Q: What does r2SCAN give for kuksite (Pb3Zn3(TeO6)(PO4)2)?
A: The average volume of lead atoms by Bader partitioning is 22.7 Å^3, the average volume of zinc atoms by Bader partitioning is 10.2 Å^3, the average volume of phosphorus atoms by Bader partitioning is 2.9 Å^3, the average volume of tellurium atoms by Bader partitioning is 8.4 Å^3 and the average volume of oxygen atoms by Bader partitioning is 14.6 Å^3.

Q: What does r2SCAN give for tetragonal Mg2CoIr5B2 (P4/mbm, no. 127)?
A: The average volume of magnesium atoms by Bader partitioning is 5.0 Å^3, the average volume of cobalt atoms by Bader partitioning is 9.9 Å^3, the average volume of iridium atoms by Bader partitioning is 19.1 Å^3 and the average volume of boron atoms by Bader partitioning is 6.2 Å^3.

Q: What does r2SCAN+rVV10 give for monoclinic LaSe2 (P21/c, no. 14)?
A: The average volume of lanthanum atoms by Bader partitioning is 21.0 Å^3 and the average volume of selenium atoms by Bader partitioning is 28.5 Å^3.

Task: estimate the r2SCAN result for monoclinic Ca2ZnGe2 (C2/m, no. 12).
Answer: average volume of calcium atoms by Bader partitioning 14.8 Å^3, average volume of zinc atoms by Bader partitioning 19.1 Å^3 and average volume of germanium atoms by Bader partitioning 30.9 Å^3

Task: estimate the r2SCAN result for tetragonal K2NaZnH5 (I4/mcm, no. 140).
Answer: average volume of potassium atoms by Bader partitioning 20.9 Å^3, average volume of sodium atoms by Bader partitioning 12.4 Å^3, average volume of zinc atoms by Bader partitioning 17.0 Å^3 and average volume of hydrogen atoms by Bader partitioning 14.9 Å^3

Task: estimate the r2SCAN result for tetragonal YPd4Ge2 (P42/mnm, no. 136).
Answer: average volume of yttrium atoms by Bader partitioning 15.5 Å^3, average volume of palladium atoms by Bader partitioning 18.0 Å^3 and average volume of germanium atoms by Bader partitioning 15.9 Å^3

Q: What does r2SCAN+rVV10 give for monoclinic C3H14F2N2O13S2U2 (P21, no. 4)?
A: The average volume of fluorine atoms by Bader partitioning is 13.6 Å^3.

Q: What does r2SCAN give for B19 MgCd?
A: The average volume of magnesium atoms by Bader partitioning is 7.6 Å^3 and the average volume of cadmium atoms by Bader partitioning is 34.2 Å^3.

Task: estimate the r2SCAN result for tetragonal MoFe2Pt (I-4m2, no. 119).
Answer: average volume of molybdenum atoms by Bader partitioning 13.8 Å^3, average volume of iron atoms by Bader partitioning 11.0 Å^3 and average volume of platinum atoms by Bader partitioning 18.6 Å^3

Task: estimate the r2SCAN+rVV10 result for tetragonal CsKSnF4 (I4mm, no. 107).
Answer: average volume of cesium atoms by Bader partitioning 40.0 Å^3, average volume of potassium atoms by Bader partitioning 19.5 Å^3, average volume of tin atoms by Bader partitioning 25.8 Å^3 and average volume of fluorine atoms by Bader partitioning 16.6 Å^3

Q: What does r2SCAN give for orthorhombic Hf2Ga3Al (Cmmm, no. 65)?
A: The average volume of hafnium atoms by Bader partitioning is 15.6 Å^3, the average volume of gallium atoms by Bader partitioning is 19.0 Å^3 and the average volume of aluminum atoms by Bader partitioning is 15.2 Å^3.

Q: What does r2SCAN give for Ca2Ni4SbAs3 (P-4m2)?
A: The average volume of calcium atoms by Bader partitioning is 13.3 Å^3, the average volume of nickel atoms by Bader partitioning is 14.5 Å^3, the average volume of antimony atoms by Bader partitioning is 22.3 Å^3 and the average volume of arsenic atoms by Bader partitioning is 21.3 Å^3.

Task: estimate the r2SCAN+rVV10 result for monoclinic C5H6ClNO4S2 (P21/c, no. 14).
Answer: average volume of carbon atoms by Bader partitioning 6.7 Å^3, average volume of hydrogen atoms by Bader partitioning 5.8 Å^3, average volume of oxygen atoms by Bader partitioning 16.1 Å^3, average volume of nitrogen atoms by Bader partitioning 13.1 Å^3, average volume of sulfur atoms by Bader partitioning 24.1 Å^3 and average volume of chlorine atoms by Bader partitioning 28.9 Å^3

Task: estimate the r2SCAN result for orthorhombic PdCu5Al6 (Cmmm, no. 65).
Answer: average volume of palladium atoms by Bader partitioning 23.6 Å^3, average volume of copper atoms by Bader partitioning 17.7 Å^3 and average volume of aluminum atoms by Bader partitioning 7.6 Å^3

Q: What does r2SCAN give for monoclinic Ac(CN2)Cl (P21/m, no. 11)?
A: The average volume of actinium atoms by Bader partitioning is 22.2 Å^3, the average volume of carbon atoms by Bader partitioning is 5.9 Å^3, the average volume of nitrogen atoms by Bader partitioning is 16.0 Å^3 and the average volume of chlorine atoms by Bader partitioning is 26.8 Å^3.

Task: estimate the r2SCAN result for tetragonal Y4CuAg3 (P4/mmm, no. 123).
Answer: average volume of yttrium atoms by Bader partitioning 17.1 Å^3, average volume of copper atoms by Bader partitioning 26.2 Å^3 and average volume of silver atoms by Bader partitioning 30.0 Å^3